B₄NP₂As (space group Pm); GAM; harmonic mean of the directional hole effective masses: 0.321 m₀
Pb3Be3S2Se4 (space group Cm), -0.75% uniaxial strain along [010]; TASK; harmonic mean of the directional hole effective masses: 0.721 m₀
B7P3As2Sb2 (space group R3m); GFN1-xTB (tight binding); harmonic mean of the directional hole effective masses: 0.261 m₀
RuO₄ (space group C2/c), +2% (001) biaxial strain, out-of-plane dimension fixed; r2SCAN+D3(BJ) (remark: doubtful); harmonic mean of the directional hole effective masses: 2.731 m₀
C10H6B2F4N4 (space group C2/m); r2SCAN+rVV10 (remark: doubtful); harmonic mean of the directional hole effective masses: 2.236 m₀
Li₄SnS₄ (space group I-42m); LDA (remark: doubtful); harmonic mean of the directional hole effective masses: 0.722 m₀
Cu₄Al₂InBS₈ (space group C2), under biaxial strain of +0.5% in the (001) plane; SCAN; harmonic mean of the directional hole effective masses: 0.919 m₀
MgZnMo2O8 (space group P2); r2SCAN (remark: doubtful); harmonic mean of the directional hole effective masses: 2.377 m₀